1. an isolated pair of neutral S and Zn atoms, lowest electronic state found: scalar-relativistic r2SCAN HOMO energy at 0.5 Å -3.45 eV, HOMO energy at 0.6 Å -6.62 eV, HOMO energy at 0.7 Å -6.88 eV, HOMO energy at 0.8 Å -7.16 eV, HOMO energy at 0.9 Å -7.39 eV, HOMO energy at 1 Å -7.56 eV
2. β-Si₃N₄(0001) functionalized with NH₂ at 6.0/nm² and NH at 6.0/nm², gain peak (mostly the scissor of NH2 bonded to Si) in the infrared difference spectrum (after less before, reacting groups only, field normal to the surface, 20 cm-1 line width) of the step N-H* + Hf(NMe2)4 → N-Hf(NMe2)3* + HNMe2, slab model with a cell area of 1.5 nm²: r2SCAN+rVV10 (remark: not checked against measurements; the product may have lower forms) per-cell gain in infrared absorption intensity, given as that of one equally tall line 25 km/mol
3. antipolar orthorhombic (Pbca) HfO2 with Ca on 3.12% of the cation sites and compensating vacancies on 1.56% of the O sites, clamped to the polar phase's (111) plane at -1% biaxial strain, in its own lowest orientation, one quasi-random Hf31CaO63 cell: HSE06 on r2SCAN+rVV10 geometries (remark: not checked against measurements) energy relative to the polar orthorhombic Pca2_1 film -16.8 meV per formula unit
4. gas-phase dissociative attachment (e + CoCl(OH) → OH + CoCl⁻): PBE0-D3(BJ)//ωB97X-D3(BJ) (remark: not checked against measurements) thermodynamic threshold (T = 0 K) 2.60 eV
5. HCHO adsorbed on Ni-terminated δ-Ni₂Si(100) (axes b < a < c): RPBE//rev-vdW-DF2 (remark: the same calculation in rev-vdW-DF2 missed its lab check on binding energies) adsorption free energy in the harmonic approximation at 200 °C and 10 Pa 0.82 eV, adsorption free energy in the harmonic approximation at 300 °C and 10 Pa 1.07 eV, adsorption free energy in the harmonic approximation at 400 °C and 10 Pa 1.32 eV
6. second intermediate in the aqueous cleavage of the V-O bond of VO(OH)2-OVO(OH)2 (a cluster model of V2O5) by H2O2 (keeping its O-O bond), 3 further explicit waters, etchant at 1 mol/L, a path on which the metal first binds the new group; at this point: with the bond whole and a new group other than water on the metal: B3LYP-D4/C-PCM V–O(leaving group) distance 1.829 Å
7. non-polar orthorhombic (Pbcn) HfO2 with B on 6.25% of the cation sites and compensating vacancies on 1.56% of the O sites, stress-free, one quasi-random Hf30B2O63 cell: HSE06 on r2SCAN+rVV10 geometries (remark: not checked against measurements) total energy difference with respect to the polar Pca2_1 polymorph 48.8 meV per formula unit
8. vacant Si site on the Si-terminated (001) facet of LaSi₂ (structure type ThSi₂), ideal surface with the energetically preferred termination: DFT (PBEsol) (remark: not checked against measurements; its lowest form is 2 × Si vacancy plus Si adatom; this ideal face wouldn't be stable in equilibrium) E_f,eff (300 °C, stoichiometric bulk reference) -0.36 eV
9. zirconium boride (space group P6/mmm, No. 191), AlB₂-type crystal, [1̄21̄0] shear loading on (101̄1), cell otherwise free to relax: RPBE (remark: not checked against measurements) engineering shear strain at peak shear stress 27.4 %
10. SiBr₂Cl₂* → SiBr₂Cl* + Cl* on the Si-terminated (101̄1) surface of hexagonal MoSi₂: harmonic transition-state theory on r2SCAN+rVV10//rev-vdW-DF2 (remark: the same calculation in rev-vdW-DF2 missed its lab check on barriers; the surface itself rearranges) common logarithm of the rate constant of the back reaction in s⁻¹ per site, at 300 °C and unit coverages -3.9
11. Pt(MeCp)Me3 adsorbed on bare monoclinic HfO2(-111), coverage 0.76 per nm², intact: HSE06-D3//r2SCAN+rVV10 (remark: not checked against measurements) ΔE_ads (negative means binding) -1.33 eV
12. wurtzite AlN doped with Sc (16.7% of all cation sites), with the dopants filling adjacent c-planes in sequence, mechanically free, Al₄₀Sc₈N₄₈ cell, homogeneous polarity inversion along the layered hexagonal pathway: HSE06 on r2SCAN+rVV10 geometries calculated energy band gap (at the transition state) 4.0 eV
13. a-Al₂O₃ (7.2 OH/nm²), inhibitor layer of (dimethylamino)dimethyl(3,3,3-trifluoropropyl)silane (bound by SiMe2(C2H4CF3)(NMe2) + H* → SiC5H10F3* + C2H7N), 1.11 nm² periodic slab, molecular surface concentration 0.9 nm⁻²: r2SCAN+rVV10 (remark: one patch of a glass that a learned potential made; the slab has a lower form) mean d(Si-O) of the bonds to the surface 1.64 Å, mean d(F-Al) of the bonds to the surface 2.36 Å, average Bader charge on each molecule's largest adsorbed fragment 0.81 e, Δμ_z of the cell relative to the uninhibited surface, with z along the outward normal and positive meaning positive end outward 0.15 e Å
14. CF₂ClI⁺ → Cl⁺ + CF₂I in the gas phase: ωB97M-V//ωB97X-D3(BJ) (remark: not checked against measurements) D(0 K) 6.39 eV
15. gaseous ScH2(OH), name: dihydrido(hydroxo)scandium: ωB97X-D3(BJ) central atom–ligand distance d(Sc–H) 1.838 Å, Sc–O interatomic distance 1.846 Å, H–Sc–H angle 121 °, θ(H–Sc–O) 119 °
16. HCO adsorbed on Ru(10-15): r2SCAN+rVV10//rev-vdW-DF2 (remark: the same calculation in rev-vdW-DF2 missed its lab check) formation energy E_f with respect to gaseous CH₄, H₂O and H₂ 0.65 eV
17. indium gallium zinc oxide (space group P2/m, No. 10), Mn on the Ga site, Ga and Zn ordered in rows, charge 0, spin 2, about Cs symmetry, nucleus: Ga with 5 O at 1.90 to 2.08 Å, 3.03 Å from the atom with the most spin: r2SCAN on HSE06 geometries C_Q(⁶⁹Ga) 9.68 MHz, net unpaired spin inside the atomic Voronoi polyhedron 0.005 electrons
18. gas-phase abstraction from PtCl₂(CO)₂ by CH₃ to form PtCl(CO)₂ and CH₃Cl: CCSD(T)//ωB97X-D3(BJ) (remark: the same calculation in ωB97M-V missed its lab check on transition metals' reaction enthalpies; strong spin-orbit coupling is left out) Δ_rH(298 K) -19.0 kJ mol⁻¹
19. a-In–Ga–Zn–O with cation ratio In:Ga:Zn = 1:1:2, Ga atom (neighbours O at 1.85, 1.87 and 1.88 Å; H at 1.61 Å; nearest metal Zn at 2.85 Å; 1.61 Å from the defect) at an O vacancy holding one H (charge -1; as H on metal; the missing O was bonded to 1 Ga and 2 Zn; nearest metals Zn at 1.6 Å, Zn at 1.9 Å, Ga at 2.0 Å, Zn at 2.9 Å and Ga at 3.3 Å): HSE06 ΔSCF on r2SCAN geometries (remark: not checked against measurements; a learned potential made the glass; it may ionize in a larger cell; metals trap two of the electrons, and in HSE06 such forms are almost never as stable as charge +1; without the cell's charged background, about 0.2 eV higher per unit of positive charge) Ga 2p binding energy relative to the average for gallium in the defect-free film -0.18 eV
20. a single Zn adatom on one layer of pseudomorphic Zn on Cu(100): transition-state theory on r2SCAN+rVV10 (remark: not checked against measurements; the added element's arrangement is assumed; the prefactor is assumed, and may be tenfold off; only a scale, as the barrier is under 3 kT) rate constant k_ex(250 °C) per path for exchange with a surface atom 3.7e+11 s⁻¹, rate constant k_ex(400 °C) per path for exchange with a surface atom 6.2e+11 s⁻¹
21. polar o-Hf₀.₂₅Zr₀.₇₅O₂ with 3.12% of the cations replaced by Sr and 1.56% of the O sites left vacant as compensation, cell and ions relaxed to zero stress, single Zr₂₄Hf₇SrO₆₃ SQS cell: DFT-LDA (remark: not checked against measurements) calculated energy band gap (counting any defect levels) 3.5 eV
22. amorphous SiO2, one Kr atom, at one cell's bottleneck, in a ring of 7 Si and 7 O atoms, centred 2.11 Å from the nearest atom of the undisturbed glass, closest contact Kr to O 2.77 Å: transition-state theory on r2SCAN+rVV10 (remark: not checked against measurements; a learned potential made the glass; may hold only below about 10^5 Pa; uncertain by an order of magnitude or more) cell-specific log10 permeability (mol/(m s Pa), dilute gas, T = 25 °C) -39.0
23. SiN:H (amorphous, H content 20 at.%, model Si₄₄N₆₂H₂₆), reaction Si-H + H2 → Si-H + H2 of one molecule with one Si-H bond, one typical site, r(Si–H) = 1.45 Å, CN of attacked Si = 1 H + 3 N, CN of leaving H = 1 Si: transition-state theory on r2SCAN+rVV10 (remark: not checked against measurements; the glass is a bond-switching model; a higher saddle may lie on the way; no tunnelling or back reaction) log₁₀ A (pre-exponential factor A in s⁻¹, with zero-point correction, 25 °C) 12.7, decadic logarithm of the rate coefficient in s⁻¹ for a molecule in the site neighbouring the bond at 400 °C -3.5, log10 of the number of reactions per bond per second at 400 °C when equilibrated with the gas at 1 bar -14.3, log₁₀ A (pre-exponential factor A in s⁻¹, with zero-point correction, 400 °C) 12.5, decadic logarithm of the rate coefficient in s⁻¹ for a molecule in the site neighbouring the bond at 900 °C 3.1, log10 of the number of reactions per bond per second at 900 °C when equilibrated with the gas at 1 bar -5.6
24. (0001)-oriented wurtzite-phase ZnO, surface-hydroxylated to 5.6 bridging OH groups/nm², Hf atom (in Cl3Hf; bonded to 3 Cl, and to 2 O of the surface) of the adsorbed product of the step O-H* + HfCl4 → O-HfCl3* + HCl, adsorbed at an areal density of 0.92/nm²: HSE06 ΔSCF on r2SCAN+rVV10 geometries (remark: its lab check passed, but had no case like this; the slab has an unscreened polarization field; the slab's own field lowers the top's lines by roughly 0.2 eV against the substrate's; its calibration, in a metal, may not carry over; the product may have lower forms; less sure for a transition metal in a compound) Hf 4f7/2 BE (vs. E_vac of the adsorbate-free surface, one-point calibration to experiment) 19.30 eV
25. ordered Ge₀.₂₅Si₀.₇₅ (space group P4̄m2, No. 115), Ni on the Si site, chemically ordered alloy, 1c position with a first shell of 4 Si at a mean radius of 2.36 Å: HSE06 hybrid DFT (remark: less sure for a partly filled d or f shell; this method missed its lab check) (0/−1) acceptor level above the valence band 0.43 eV, (0/−1) acceptor level below the conduction band 0.49 eV
26. a shorted capacitor of polar (Pca21) Hf0.5Zr0.5O2 (001) between Ti-ended TiN(111) electrodes, 8 cation planes thick, ordered alloy, rock-salt TiN strained to fit the film, abrupt single-domain model, polarization counted from cubic fluorite, with 1/2 N added for each outermost cation at its top interface, polarized away from the top interface: TASK on r2SCAN+rVV10 geometries (remark: not checked against measurements; the film became distorted at an interface) out-of-plane internal field E_int in the film (positive if parallel to the polarization) -4.2 MV/cm
27. a Si dangling bond (backed by three Si) with added NH2 near the interface of HfO2 on Si(001), 0.6 Å into the Si from interface 1, the upper (001) face of Si against HfO2: HSE06 hybrid DFT (remark: one site in one model; the site was built around H, so may be tight; a lower structure may be missing; the passivant also bonds to other atoms; not checked against measurements) passivation reaction energy (negative if exothermic) exchanging atoms with N2 molecules and H2 molecules (Fermi level at mid-gap of Si) -1.70 eV, passivation energy with NH₃, releasing 1/2 H₂ (negative if exothermic, Fermi level at Si midgap) -0.58 eV
28. aqueous-phase Si–H hydrolysis by H2O in the SiH₂(SiH₃)-H cluster model of Si, extra explicit H2O: 3, medium: pure water, mechanism: direct with no adduct: DLPNO-CCSD(T)/CBS//B3LYP-D4 plus ωB97M-V/SMD solvation (remark: this method missed its lab check; the change with temperature is unreliable) per-bond log10 TST rate (rate in s⁻¹) in water alone at T = 80 °C -10.1, per-bond log10 TST rate (rate in s⁻¹) in water alone at T = 160 °C -7.4
29. free pair of neutral fluorine and zinc atoms, unrestricted formalism, lowest electronic state obtained: scalar-relativistic r2SCAN N_α − N_β at R = 0.15 Å 1, N_α − N_β at R = 0.2 Å 1, N_α − N_β at R = 0.25 Å 1, N_α − N_β at R = 0.3 Å 1, N_α − N_β at R = 0.35 Å 1, N_α − N_β at R = 0.4 Å 1
30. bilayer of a-Al₂O₃ on top of a-InGaZnO₄, mean line of the regular Ga atoms inside the amorphous InGaZnO4 in a stack: HSE06 ΔSCF (remark: one small model of the interface) Ga 2p binding energy relative to gas-phase GaCl₃ (solid referenced to the valence band maximum of amorphous InGaZnO₄, gas to the vacuum level) -11.14 eV
31. additional K atom in F-doped silica glass (SiOF) with 7% F, charge state q = +1, arithmetic mean over cells: r2SCAN+rVV10 on r2SCAN geometries (remark: not checked against measurements; the glass is a bond-switching model) energy barrier to migrate 10 Å from the most stable site 0.97 eV
32. free-standing slab model of the anatase (I41/amd) TiO₂ (001) surface containing 6 cation layers, 2×2 slab, coverage of 6 H₂O per 57 Å² on each face: r2SCAN on r2SCAN+rVV10 geometries (remark: the same calculation in r2SCAN+rVV10 missed its lab check) surface energy σ (mean of both faces, relative to the crystal and free H2O at 0 K) -0.5 J/m², [E(slab + n H₂O) − E(bare slab) − n E(H₂O)]/n -0.970 eV